Computed values

compound; symmetry; system; method; surface energy γ [J m-2]
IrPtGe2; Pmc21; (010) surface, 18.8 Å film; PET-MAD-S 1.6 (machine-learned potential); 1.81